Simulation summary

Compound	Space group	Theory	Theoretical band gap Eg [eV]
CuCrP₂Te₆	C2	r²SCAN+rVV10	0.20
Hg₃CdSe₄	Pmn2₁	r²SCANh	0.28